At the DFT-r2SCAN level, GeIrTe (P2₁, #4) shows a valence-band separation Ev1 − Ev2 of 0.00 eV.

At the DFT-r2SCAN level, KLiCd₃O₄ (Cm, #8) shows a valence-band separation Ev1 − Ev2 of 0.01 eV.

At the r²SCAN+rVV10 level, TlCu2ICl2 (P21/m) shows a valence-band separation Ev1 − Ev2 of 0.00 eV.

According to DFT-r2SCAN, FeSb4 (C2221) has a valence-band separation Ev1 − Ev2 of 0.14 eV.

According to DFT-r2SCAN, Na₄Cr₂O₈·3H₂O (Fdd2, #43) has a valence-band separation Ev1 − Ev2 of 0.00 eV.

At the DFT-r2SCAN level, ZnO (Pm-3n) shows a valence-band separation Ev1 − Ev2 of 0.00 eV.

According to r²SCAN+rVV10, Ag₂CdBr₂Cl₂ (Pmn2₁, #31) has a valence-band separation Ev1 − Ev2 of 0.03 eV.

According to r²SCAN+rVV10, C₁₇H₁₅N₃O₃ (Cc, #9) has a valence-band separation Ev1 − Ev2 of 0.00 eV.

At the DFT-r2SCAN level, K3Tb(PO4)2 (P21/m) shows a valence-band separation Ev1 − Ev2 of 0.00 eV.

According to r²SCAN+rVV10, Li2SrSiTe4 (I-42m) has a valence-band separation Ev1 − Ev2 of 0.45 eV.

At the r²SCAN+rVV10 level, C20H15N2OP (P-1) shows a valence-band separation Ev1 − Ev2 of 0.08 eV.

At the r²SCAN+rVV10 level, Cs₃AcU₂S₉ (P3̄m1, #164) shows a valence-band separation Ev1 − Ev2 of 0.00 eV.

According to DFT-r2SCAN, Cs₃RbCr₂O₈ (P3̄m1, #164) has a valence-band separation Ev1 − Ev2 of 0.00 eV.

According to DFT-r2SCAN, AlAsTe (P2₁3, #198) has a valence-band separation Ev1 − Ev2 of 0.00 eV.

According to r²SCAN+rVV10, Cs₂Sm₂ZrS₆ (C2/m, #12) has a valence-band separation Ev1 − Ev2 of 0.00 eV.

According to DFT-r2SCAN, Na₂Sr₂MoO₆ (C2/m, #12) has a valence-band separation Ev1 − Ev2 of 0.15 eV.

According to r²SCAN+rVV10, C₅H₆ClN₃O (P2₁/c, #14) has a valence-band separation Ev1 − Ev2 of 0.00 eV.

According to r²SCAN+rVV10, C₁₈H₁₅Cl₆NO₅ (P1, #1) has a valence-band separation Ev1 − Ev2 of 0.49 eV.

At the DFT-r2SCAN level, Sr₂InSbO₆ (C2/m, #12) shows a valence-band separation Ev1 − Ev2 of 0.13 eV.

At the r²SCAN+rVV10 level, HfRuI₆ (P3̄1m, #162) shows a valence-band separation Ev1 − Ev2 of 0.00 eV.

At the DFT-r2SCAN level, ZnSnF₄ (P1, #1) shows a valence-band separation Ev1 − Ev2 of 1.08 eV.

According to r²SCAN+rVV10, TlAg₂AlSe₄ (I4̄, #82) has a valence-band separation Ev1 − Ev2 of 0.02 eV.

At the DFT-r2SCAN level, HgRh2S4 (Fd-3m) shows a valence-band separation Ev1 − Ev2 of 0.00 eV.

According to r²SCAN+rVV10, BiSnSe (P3m1) has a valence-band separation Ev1 − Ev2 of 0.41 eV.

According to r²SCAN+rVV10, HgGeF₃ (P1̄, #2) has a valence-band separation Ev1 − Ev2 of 2.43 eV.

According to DFT-r2SCAN, Fr2TlZrOF5 (I4mm) has a valence-band separation Ev1 − Ev2 of 0.66 eV.

At the DFT-r2SCAN level, BaInIO₆ (P312, #149) shows a valence-band separation Ev1 − Ev2 of 0.00 eV.

At the r²SCAN+rVV10 level, Tl3CeBi3S8 (R-3m) shows a valence-band separation Ev1 − Ev2 of 0.29 eV.

At the r²SCAN+rVV10 level, C₈H₁₄O₁₂Sr₂ (P2₁/c, #14) shows a valence-band separation Ev1 − Ev2 of 0.00 eV.